Computed values

2H-MoS₂ in P6₃/mmc, O_S–Ti_Mo, 2H polytype, at the measured lattice, charge -2, atom: Mo with 1 O at 2.06 Å and 5 S at 2.39 to 2.41 Å, 2.1 Å from the defect by HSE06 ΔSCF on r2SCAN geometries (remark: such values missed their lab check, which had only other elements) => Mo 3d core-level shift relative to the perfect crystal -0.79 eV
amorphous SiO2 on monolayer MoS2, Mo atom (bonded to 5 S at 2.35 to 2.39 Å; 4.1 Å from the defect's centre; 3.0 Å into the monolayer MoS2 from the other interface) at an S vacancy with added 2 F (charge -1; spin moment 1 μB; 0.7 Å into the monolayer MoS2 from the interface) in a stack by r2SCAN ΔSCF on HSE06+D3(BJ) geometries (remark: atoms' shifts narrowly missed their lab check; one small model of the interface; the mean of any spin-split line; includes a wider rearrangement of the stack; atoms move off their sites) => E_B(Mo 3d, with defect) − E_B(Mo 3d, same atom without defect) -0.76 eV
bixbyite In₂O₃ in Ia-3, Mo_In–N_O, charge +2, on the In site with 6 O at 2.13 to 2.23 Å, atom: Mo with 1 N at 1.75 Å and 5 O at 1.90 to 2.35 Å, part of the defect by PBEsol ΔSCF on r2SCAN geometries (remark: such values missed their lab check, which had only other elements; less sure, as charge may have moved towards the hole) => Mo 3d BE shift referenced to the molybdenum-on-indium defect with charge +3 -1.12 eV